First-principles data

| crystal | symmetry | case | method | result |
|---|---|---|---|---|
| monoclinic C$_{5}$H$_{5}$Cl$_{3}$GaN | No. 14 | - | HSE06+D3(BJ) | calculated E$_{g}$^dir 5.376 eV; G$_{VRH}$ 4.30 GPa; E$_{VRH}$ 11.22 GPa; Poisson's ratio ν$_{H}$ in the Hill approximation 0.305 |
| monoclinic Rb$_{2}$PdHg$_{2}$Cl$_{8}$ | No. 12 | - | M06-SX | calculated E$_{g}$^dir 4.146 eV |
| C12H24N2S2 | P-1 | at 4.5 GPa | evGW0@r2SCAN | calculated E$_{g}$^dir 4.375 eV |
| InAlO3 | R3c | -3% biaxial strain in the (10-10) plane | DFT (LDA) | calculated E$_{g}$^dir 2.489 eV |